With PBEsol ΔSCF on HSE06 geometries, we obtain for an N atom (bonded to 3 Si at 1.70 to 1.85 Å; 1.9 Å from the defect's centre; 3.6 Å into the amorphous Si3N4 from the interface at the N face (000-1) of GaN) at a Si dangling bond (backed by three N) (charge -1; 5.2 Å into the amorphous Si3N4 from the interface at the N face (000-1) of GaN) in a stack of Si3N4 on the polar faces of GaN (remark: atoms' shifts narrowly missed their lab check; one small model of the interface) a N 1s binding energy shift with respect to the same atom without the defect of -1.25 eV, a N 1s binding-energy shift excluding final-state screening, vs. the same atom with no defect of -1.04 eV and a core-hole screening contribution to the N 1s shift with respect to the same atom in the absence of the defect of -0.21 eV. Calculations on Ga on Al's site next to Hf on Al's site in α-Al2O3 (R-3c) (charge 0, spin 1/2, about C3 symmetry, nucleus: Ga with 3 O at 1.87 Å, part of the defect and with the most spin) with DD-PBE0 on HSE06 geometries (remark: this charge is never the stable one; the isotropic part lacks core polarization) yield a Fermi contact term for ⁶⁹Ga of 3835 MHz and a b(⁶⁹Ga) (axial hf term, A∥ = a + 2b) of 77.1 MHz.